rutile GeO2 (P42/mnm) with Ta/(Ta+Ge) = 4.17% (1.5×10²¹ cm⁻³), periodic dopants in charge state q = 0, undoped lattice parameters from r2SCAN, w/o SOC | DFT (r2SCAN) (remark: not checked against measurements; dopant states pin the Fermi level, so the carrier count is an estimate) | Ta-projected weight of the conduction-band edge 1.5 % | CBM exchange splitting ΔE_ex (minority − majority) 0.020 eV